First-principles data

With PET-OMAD-S (machine-learned potential), we obtain for a neutral vacant titanium site in titanium phosphide (TiP) (space group #225) (32-atom supercell, P-rich conditions) an E_f of 0.35 eV.

Calculations on a neutral vacant cadmium site in a sheet of cadmium chloride (CdCl2) (36-atom supercell, Cd-rich conditions) with DFT-LDA (remark: doubtful: it includes the strain energy of another functional's geometry) yield an E_f of 6.11 eV.

With GGA-PBE, we obtain for a neutral silicon-on-tungsten antisite (next to 1 Ge and 9 Si) in MoW2GeSi5 (space group #8) (pure-element reservoirs, 27-atom supercell) an E_f of 4.28 eV.

With DFT-LDA, we obtain for a neutral native tin interstitial in Si2GeSn (space group #160) (pure-element reservoirs, 52-atom supercell) (remark: doubtful: it includes the strain energy of another functional's geometry) an E_f of 2.24 eV.

Calculations on a neutral vacant scandium site (site 2 of 2) in AlGaSc2N4 (space group #82) (pure-element reservoirs, 32-atom supercell) with SevenNet-0+D3(BJ) (machine-learned potential) yield an E_f of 9.29 eV.

Calculations on a neutral magnesium-on-silicon antisite (site 2 of 2) in SnMg4Si3N8 (space group #5) (pure-element reservoirs, 32-atom supercell) with PBE+D3(BJ) (remark: doubtful: it includes the strain energy of another functional's geometry) yield an E_f of 5.12 eV.

Calculations on a neutral Si vacancy (site 1 of 2) in HfZrSi2O8 (space group I-4m2) (36-atom cell, from the pure elements) with WC (remark: doubtful: it includes the strain energy of another functional's geometry) yield an E_f of 14.75 eV.

With GGA-PBEsol, we obtain for a neutral vacant titanium site in NbTiCN (space group #123) (pure-element reservoirs, 32-atom supercell) an E_f of 4.25 eV.

Calculations on a neutral Ta vacancy in C15 TaV2 (space group Fd-3m) (24-atom cell, Ta-rich) with PET-OMat-S (machine-learned potential) yield an E_f of 5.17 eV.

With GGA-PBEsol, we obtain for a neutral vacant tin site in SnTaS2 (space group #194) (pure-element reservoirs, 32-atom supercell) an E_f of 0.97 eV.

With rev-vdW-DF2, we obtain for a neutral Ge vacancy (next to 6 Co and 3 Ti) in Ti3Co3Ge2Si (space group P3) (27-atom cell, from the pure elements) (remark: doubtful: it includes the strain energy of another functional's geometry) an E_f of 1.97 eV.

With r2SCAN+rVV10, we obtain for a neutral native hafnium interstitial in Pt2Hf2S7Se (space group #1) (pure-element reservoirs, 24-atom supercell) (remark: doubtful: it includes the strain energy of another functional's geometry) an E_f of -2.43 eV.

With RPBE, we obtain for a neutral vacant nickel site in NiCo3Si4 (space group #146) (pure-element reservoirs, 32-atom supercell) (remark: doubtful: it includes the strain energy of another functional's geometry) an E_f of 1.02 eV.

With GGA-PBE, we obtain for a neutral Rb vacancy (site 1 of 8) in Rb (space group P1) (24-atom cell, from the pure elements) an E_f of 0.22 eV.

Calculations on a neutral vacant tellurium site (next to 3 Sc) in ScSbSeTe2 (space group #160) (biaxially strained by -1% in the (0001) plane (ordered-cell indices), supercell of 35 atoms, chemical potentials of the pure elements) with DFT-LDA (remark: doubtful: it includes the strain energy of another functional's geometry) yield an E_f of 2.70 eV.

With GGA-PBE, we obtain for a neutral vacant magnesium site in Mg8SiGe3 (space group #221) (pure-element reservoirs, 24-atom supercell) (remark: doubtful) an E_f of 1.59 eV.

Calculations on the neutral vacancy in germanium (Ge) (space group #141) ((001) biaxial strain ε = +0.5%, 32-atom cell, relative to the pure elements) with GGA-PBEsol yield an E_f of 2.55 eV. Measurements on Ge (Fd-3m) find a vacancy formation energy of 2 eV (from quenched-in acceptor attributed to vacancy, quenching).

Calculations on a neutral platinum-on-nickel antisite (site 2 of 3) in PtNi3Si4 (space group #6) (pure-element reservoirs, 32-atom supercell) with MACE-MPA-0 (machine-learned potential) yield an E_f of -0.18 eV.

With DFT-LDA, we obtain for a neutral vacant sulfur site (site 2 of 4) in VMo2WS8 (space group #44) (pure-element reservoirs, 24-atom supercell) (remark: doubtful: it includes the strain energy of another functional's geometry) an E_f of 3.30 eV.

Calculations on a neutral zinc-on-mercury antisite in ZnHgS2 (space group #160) (pure-element reservoirs, 28-atom supercell) with GGA-PBE yield an E_f of -1.47 eV.

Calculations on a neutral vacant aluminum site (next to 8 Al, 2 Nb and 2 Ta) in Al6NbTa (space group #12) (pure-element reservoirs, 24-atom supercell) with GGA-PBE (remark: doubtful: it includes the strain energy of another functional's geometry) yield an E_f of 2.11 eV.

With GGA-PBE, we obtain for a neutral vacant molybdenum site in RuMo (space group #187) ((0001) biaxial strain ε = +1.6%, 36-atom cell, Mo-rich limit) (remark: doubtful: it includes the strain energy of another functional's geometry) an E_f of 2.24 eV.

With SevenNet-l3i5+D3(BJ) (machine-learned potential), we obtain for a neutral vacant oxygen site (next to 2 Ce and 2 Th) in CeTh2O6 (space group #71) (pure-element reservoirs, 36-atom supercell) an E_f of 4.19 eV.

With GGA-PBE, we obtain for a neutral vacant niobium site (site 1 of 2) in VNb2HfC4 (space group #160) (pure-element reservoirs, 32-atom supercell) an E_f of 5.11 eV.

Calculations on a neutral vacant phosphorus site (site 5 of 5) in Al3Ga3P5As (space group #156) (pure-element reservoirs, 36-atom supercell) with WC (remark: doubtful: it includes the strain energy of another functional's geometry) yield an E_f of 3.31 eV.

With SevenNet-0 (machine-learned potential), we obtain for a neutral vacant oxygen site in lanthanum copper oxytelluride (LaCuOTe) (space group #129) (pure-element reservoirs, 32-atom supercell) an E_f of 5.46 eV.

With MACE-MPA-0 (machine-learned potential), we obtain for neutral nitrogen at an interstitial site in TiHfC2 (space group #166) (pure-element reservoirs, 28-atom supercell) an E_f of 2.32 eV.

With GGA-PBE, we obtain for a neutral As-on-Zn antisite in K4ZnAs2 (space group R-3m) (28-atom cell, from the pure elements) an E_f of 0.71 eV.

Calculations on a neutral native nitrogen interstitial in Zr2Hf3N5 (space group #12) (pure-element reservoirs, 30-atom supercell) with revPBE (remark: doubtful: it includes the strain energy of another functional's geometry) yield an E_f of 3.44 eV.

Calculations on a neutral Cd vacancy (site 2 of 5) in Cd5STe4 (space group Cm) (30-atom cell, from the pure elements) with MACE-MPA-0 (machine-learned potential) yield an E_f of 1.71 eV.

Calculations on a neutral phosphorus-on-indium antisite (site 3 of 5) in AlIn5PAs5 (space group #1) (pure-element reservoirs, 24-atom supercell) with WC (remark: doubtful: it includes the strain energy of another functional's geometry) yield an E_f of 1.95 eV.

Calculations on a neutral vacant sodium site in C15 Pt2Na (space group #227) (24-atom supercell, Pt-rich conditions) with SevenNet-0 (machine-learned potential) yield an E_f of 1.12 eV.